First-principles data

[r²SCAN] Cl8 N1 Sc5 (space group C2/m, No. 12): shear modulus = 26 GPa, Young's modulus = 64 GPa
[r²SCAN] La2GeSi2 (space group Cmcm): shear modulus = 39 GPa, Young's modulus = 100 GPa